Within r²SCAN with HSE06 band edges, Zr3Ir in contact with AlN(10-10) (remark: this method failed its lab check) is found to have a ΦBn of 2.29 eV and a ΦBp of 3.31 eV.

Within r²SCAN+rVV10 with HSE06 band edges, Fm-3m Co(110) on Pnma SrV2O6(001) (remark: this method failed a lab check: a barrier's change between two metals on one substrate) is found to have a ΦBn of 0.61 eV and a ΦBp of 3.60 eV.

Within r²SCAN with HSE06 band edges, Hf2Ga3 in contact with Ge(100) (remark: this method failed its lab check) is found to have a ΦBn of 0.45 eV and a ΦBp of 0.20 eV.

Sc3Si5 on Si(110), with segregated Ge was studied in r²SCAN with HSE06 band edges (remark: this method failed its lab check), where its ΦBn equals 0.72 eV and its ΦBp equals 0.40 eV.

When Pt on AlN is measured, the Schottky barrier for electrons is 0.9 eV (film, 293 K, apparent barrier, ideality factor 5.5, Si-doped n-type, 2 nm GaN cap, forward I-V). Pt in contact with AlN(0001) was studied in r²SCAN with HSE06 band edges (remark: this method failed its lab check), where its ΦBn equals 3.48 eV and its ΦBp equals 2.13 eV.

Within r²SCAN+rVV10 with HSE06 band edges, a Td-WTe2(001)/α-Mg3Sb2(10-11) Schottky contact (remark: this method failed a lab check: a barrier's change between two metals on one substrate) is found to have a ΦBn of 0.78 eV and a ΦBp of -0.27 eV.

TiAl3 in contact with GaAs(110) was studied in r²SCAN with HSE06 band edges (remark: this method failed its lab check), where its ΦBn equals 0.47 eV and its ΦBp equals 0.76 eV.

Within r²SCAN+rVV10 with HSE06 band edges, a cubic LaS(100)/orthorhombic CuSbS2(001) Schottky contact (remark: this method failed a lab check: a barrier's change between two metals on one substrate) is found to have a ΦBn of 0.94 eV and a ΦBp of 0.70 eV.